First-principles data

We ran r²SCAN on Rh substituting for Ir in amorphous Ir₄₅Ta₅₅ (mean of the per-site values) (remark: this method missed its lab check; a learned potential made the glass; only 2 sites gave a value; sites were chosen for an easy hop of the host's atom) and found that its ΔE_a vs Ir self-diffusion, vacancy hop (barrier difference − binding) is -0.10 eV.